According to DD-PBE0 on HSE06 geometries, the cobalt–boron complex (Co$_\text{i}$–B$_\text{Si}$) in c-silicon (charge 0, spin 1, about C3v symmetry, nucleus: Si with 4 Si at 2.35 to 2.36 Å, 4.54 Å from the atom with the most spin, mean of 3 alike) has an integrated spin magnetization in the atom's Voronoi volume of 0.008 electrons. According to HSE, bismuth on a lattice site (Bi$_\text{C}$) in cubic diamond (carbon) (remark: a charge may not be stable; this method missed its lab check) has a lowest stable charge state of -1 e.